formula  symmetry  system  functional  electronic density of states near the Fermi level (within about 0.2 eV) [states/eV per atom]  average v_F [10⁵ m/s]
rhombohedral zirconium diselenide  R3m  constrained to the MoSe2 lattice  r2SCAN+D3(BJ)  0.276  2.667